Calculated properties

Task: estimate the PET-MAD-S 1.6 (machine-learned potential) result for GaAlSb2 (P3m1).
Answer: shear modulus (Hill average) 29.42 GPa, Young's modulus (Hill average) 73.89 GPa, elastic constant C11 93.20 GPa, elastic constant C12 34.50 GPa, elastic constant C13 22.41 GPa and elastic constant C33 109.0 GPa